Simulation summary

an additional potassium atom in the amorphous Na$_{2}$Si$_{2}$O$_{5}$ matrix (charge state +1, ground-state site in each structural model, averaged over models) was studied in r2SCAN (remark: this method missed its lab check; a learned potential made the glass), where its nearest-neighbor distance of K equals 2.67 angstrom.